Computed values

amorphous indium-zinc oxide (1:3 In:Zn), O atom (of those within 4 Å) whose 1s level changes most at an O vacancy holding one H (charge +1); LAK ΔSCF on r²SCAN geometries (remark: not checked against measurements; a learned potential made the glass; without the cell's charged background, about 0.2 eV higher per unit of positive charge; some sites aren't minima in HSE06; some sites include a lasting rearrangement of the glass); core-level O 1s binding-energy shift (relative to its element's mean in the defect-free film, mean over 21 sites): 0.21 eV; core-level O 1s binding-energy shift (relative to its element's mean in the defect-free film, lowest of 21 sites): -0.47 eV; core-level O 1s binding-energy shift (relative to its element's mean in the defect-free film, highest of 21 sites): 0.58 eV; core-level O 1s binding-energy shift (relative to its element's mean in the defect-free film, mean over the 4 sites where it's bonded to 2 In and 2 Zn): 0.18 eV; core-level O 1s binding-energy shift (relative to its element's mean in the defect-free film, mean over the 10 sites where it's bonded to 1 In and 3 Zn): 0.23 eV; core-level O 1s binding-energy shift (relative to its element's mean in the defect-free film, mean over the 4 sites where it's bonded to 4 Zn): 0.30 eV
clean RuAl(110), ordered monolayer of the thiol C6HF5S (R-SH → RS* + ½ H2, R = pentafluorophenyl), 3.19 molecules per nm², 2 per cell; rev-vdW-DF2 (remark: r2SCAN+rVV10's magnetism here may be an artefact); mean number of bonds to the surface: 2 per molecule; mean bond length from the molecule's S to the surface's Ru: 2.34 Å
4H-SiC (P63mc), Ga on Si's site next to P on C's site, 4H polytype, charge 0, Cs symmetry, local vibrational mode: the only one, in a phonon gap; r2SCAN; share of the mode's kinetic energy (on the defect's P): 0.39; share of the mode's kinetic energy (on a Si 2.12 Å from the defect's P, the highest in share of 3 such): 0.21; share of the mode's kinetic energy (on a Si 2.12 Å from the defect's P, the 2nd highest in share of 3 such): 0.18; share of the mode's kinetic energy (on a Si 2.12 Å from the defect's P, the 3rd highest in share of 3 such): 0.03; angle of the motion from the c axis (for the defect's P): 29 degrees
PH₃ adsorbed on α-cristobalite SiO₂(101) with 4.9 Si-H per nm², coverage 0.61 per nm², intact; r²SCAN+rVV10 in VASP (remark: not checked against measurements); adsorption energy (negative if bound): -0.19 eV
amorphous In-Ga-Zn oxide (In:Ga:Zn = 5:1:3), O atom (of those within 4 Å) whose 1s level changes most at an O vacancy (charge +2); LAK with a full core hole on r²SCAN geometries (remark: such values missed their lab check; a learned potential made the glass; some sites aren't minima in HSE06; some sites include a lasting rearrangement of the glass); shift of the centroid of the O K-edge absorption (relative to the same atom without the defect, mean over 27 sites): 0.00 eV; shift of the centroid of the O K-edge absorption (relative to the same atom without the defect, lowest of 27 sites): -0.46 eV; shift of the centroid of the O K-edge absorption (relative to the same atom without the defect, highest of 27 sites): 0.59 eV; scatter (1σ) of the shift of the centroid of the O K-edge absorption (over 27 sites): 0.25 eV; shift of the centroid of the O K-edge absorption (relative to the same atom without the defect, mean over the 6 sites where it's bonded to 2 In and 2 Zn): 0.01 eV; shift of the centroid of the O K-edge absorption (relative to the same atom without the defect, mean over the 5 sites where it's bonded to 3 In and 1 Zn): -0.12 eV
HfSiO4 (I41/amd), Ti on Hf's site, charge -2, spin 1, about Cs symmetry, nucleus: O with 1 Si at 1.59 Å, 1 Hf at 2.00 Å and 1 Ti at 2.71 Å, 2.71 Å from the atom with the most spin; HSE06; net p spin on the atom (in its PAW sphere): 0.010 electrons
structurally distorted (100)-oriented cubic TaN with a bare surface, Cl atom (bonded to Si) of intact adsorbed SiCl4, coverage 0.65 per nm²; r²SCAN ΔSCF on r²SCAN+rVV10 geometries (remark: not checked against measurements; the thin slab distorts; the surface is metastable, as it has a lower form; partly dissociated, with a bond stretched by over 18%; the slab is probably too thin, so it may be 0.4 eV off; at best metastable, as a reacted form is lower); core-level Cl 2p3/2 binding-energy shift (relative to Cl bonded to Si in gaseous SiCl4, after adding the adsorbate-free surface's work function): -3.64 eV; initial-state part of the Cl 2p3/2 shift (relative to Cl bonded to Si in gaseous SiCl4, after adding the adsorbate-free surface's work function): -1.47 eV; final-state (screening) part of the Cl 2p3/2 shift (relative to Cl bonded to Si in gaseous SiCl4, after adding the adsorbate-free surface's work function): -2.17 eV
TiSi2 (Fddd), Ar trapped at a vacancy of Si, Ar next to 5 Ti and 9 Si; RPBE on rescaled r²SCAN geometries (remark: not checked against measurements; the small cell strains the interstitial, raising its energy); binding energy of interstitial Ar to the vacancy (positive if they attract, without zero-point energy): 4.44 eV; binding energy of interstitial Ar to the vacancy (positive if they attract, with zero-point energy from r2SCAN): 4.44 eV